r2SCAN gives Hf₂ON₂ (P2/c) an electron DOS effective mass of 4.5 m₀, an effective density of states in the conduction band at 300 K of 2.4e+20 cm⁻³, an energy offset of the second conduction band from the first of 0.06 eV, a hole mass of 1.2 m₀, a mh* (DOS) of 2.8 m₀ and an effective DOS Nv (T = 300 K) of 1.2e+20 cm⁻³.

r2SCAN gives Mg2Cu3Ge (P63/mmc) a Cu–Cu nearest-neighbor distance of 2.45 Å, a dNN(Cu–Ge) of 2.49 Å and a dNN(Mg–Cu) of 2.87 Å.

r2SCAN gives Mn₂CrSbN (P4/mmm) an imaginary dielectric function ε2 (interband only) at 0.5 eV of 41, an imaginary dielectric function ε2 (interband only) at 0.75 eV of 21, an imaginary dielectric function ε2 (interband only) at 1 eV of 22, an imaginary dielectric function ε2 (interband only) at 1.25 eV of 20, an imaginary dielectric function ε2 (interband only) at 1.5 eV of 19 and an imaginary dielectric function ε2 (interband only) at 2 eV of 24.

r2SCAN gives Cu₂Pd₉Zr (P4/mmm) a volume of 14.8 A^3/atom.

r2SCAN predicts that RhPbAg₂F₈ (P2/m) has a site-projected magnetic moment of Ag of 0.19 μB and a site-projected magnetic moment of Rh of 0.26 μB.

r2SCAN gives copper aluminate spinel a Cu 3d orbital occupancy per atom of 9.2, a centre of gravity of the occupied Cu 3d states with respect to the Fermi energy of -2.30 eV, an Al 3p orbital occupancy per atom of 0.7, a centre of gravity of the occupied Al 3p states with respect to the Fermi energy of -4.92 eV, an O 2p orbital occupancy per atom of 5.2 and a centre of gravity of the occupied O 2p states with respect to the Fermi energy of -4.02 eV.

r2SCAN predicts that GaIn₂La₃ (P-3m1) has a dNN(La–Ga) of 3.34 Å and a dNN(La–In) of 3.35 Å.

r2SCAN predicts that Zr3Co7Cu2 (R-3m) has a Co–Co nearest-neighbor distance of 2.37 Å, a dNN(Co–Cu) of 2.46 Å, a dNN(Zr–Co) of 2.75 Å and a dNN(Zr–Cu) of 2.75 Å.

r2SCAN gives Np₂Cs₂O₇ (C2/m) a magnitude of ms(Np) with SOC of 0.79 μB.

r²SCAN+rVV10 predicts that TiRb₂P₂ (Ibam) has a volume of 31.3 A^3/atom.

HSE06 gives V₂ICl₅ (P1) a maximum absolute local magnetic moment on V (atomic-sphere integration) of 1.72 μB.

r²SCAN+rVV10 gives ZnHgSe₂ (R3m) a ⟨V_Bader⟩(Hg) of 25.9 Å³, a ⟨V_Bader⟩(Zn) of 15.3 Å³ and a ⟨V_Bader⟩(Se) of 30.5 Å³.

r2SCAN gives ZnMg₂SrF₈ (Cmmm) a B/G of 2.66, a longitudinal sound velocity vL of 5.96 km/s, a shear sound velocity of 2.99 km/s, an average sound velocity of 3.35 km/s, a Debye characteristic temperature of 425 K and a lower limit of lattice thermal conductivity of 1.2 W/(m K).

r2SCAN predicts that SnAu₆Pd₅ (Immm) has an optical reflectivity R at 450 nm of 53 %, an optical reflectivity R at 550 nm of 59 %, an optical reflectivity R at 633 nm of 64 % and an optical reflectivity R at 650 nm of 65 %.

r2SCAN predicts that La2Ir2Pt2P3 (I-4m2) has a resistivity × MFP, worst axis of 46.4 ×10⁻¹⁶ Ω m².

r2SCAN gives PtRu (P4/nmm) a mean Bader charge on ruthenium atoms of 0.22 e and a mean Bader charge on platinum atoms of -0.22 e.

r2SCAN gives HgCu₂SiSe₂S₂ (C2) a B0 of 73 GPa.

r²SCAN+rVV10 predicts that TlLiNa₂Cl₆ (R3) has an electron DOS effective mass of 1.4 m₀, an effective density of states in the conduction band at 300 K of 4.1e+19 cm⁻³, an energy offset of the second conduction band from the first of 4.11 eV, a hole mass of 5.3 m₀, a mh* (DOS) of 16 m₀ and an effective DOS Nv (T = 300 K) of 1.6e+21 cm⁻³.

r2SCAN gives AlRuTi (Cmcm) a plasma frequency ωp of 3.59 eV, a root mean square (RMS) electron velocity on the Fermi surface of 3.53 ×10⁵ m/s, a product of electrical resistivity ρ and carrier mean free path λ of 14.5 ×10⁻¹⁶ Ω m², a minimum plasma energy ħω_p of 2.86 eV, a maximum plasma energy ħω_p of 4.16 eV and a figure of merit ρλ along the optimal transport axis of 11.8 ×10⁻¹⁶ Ω m².

r2SCAN gives Tl₂Pt (I4/mcm) an unscreened plasma energy of the conduction electrons of 5.00 eV, a lowest principal unscreened plasma frequency of 4.25 eV, a lowest plasmon energy of 11.18 eV, a plasmonic quality factor −ε1/ε2 at 633 nm of 0.82, a solar absorptivity of the opaque material of 30 % and a visible light transmission (VLT) through a 10 nm film of 26 %.

r2SCAN predicts that ZnCoHf₂ (P4/mmm) has an imaginary dielectric function ε2 (interband only) at 3 eV of 17 and an imaginary dielectric function ε2 (interband only) at 5 eV of 9.3.

r²SCAN+U gives PuBa₂TlF₈ (I-4m2) a magnetic moment of 0.42 μ_B/atom.

r²SCAN+rVV10 gives C₁₄H₁₂N₂O (P-1) a main component Vzz of the EFG tensor at O of -12.6 ×10²¹ V/m², an oxygen electric field gradient (EFG) asymmetry parameter of 0.79, an abs(CQ) for O of 7.79 MHz and an O NQR frequency ν_NQR (highest line) of 2.13 MHz.

r2SCAN gives SrCoGe3 (I4mm) a heat of formation of -0.35 eV/atom.